Simulation summary

Crystal & Symmetry & Functional & Enthalpy of formation [eV atom⁻¹] & experiment \\
\hline
Pd2Si & P-62m, hexagonal & PBEsol on r²SCAN geometries & -0.8 & formation enthalpy -240 kJ/mol (298 K) \\